Calculated properties

wurtzite gallium mononitride (space group P6_3mc, #186), Li–Fe complex (Li_i–Fe_Ga), charge +1, spin 5/2, about Cs symmetry, nucleus: Ga with 4 N at 1.94 to 1.95 Å, 3.19 Å from the atom with the most spin | r2SCAN on HSE06 geometries (remark: the isotropic part lacks core polarization; in a test radical the isotropic part was over 25% off the all-electron value) | A_iso(⁶⁹Ga) 5.86 MHz | dipolar hyperfine coupling T(⁶⁹Ga) (A∥ = A_iso + 2T) 1.17 MHz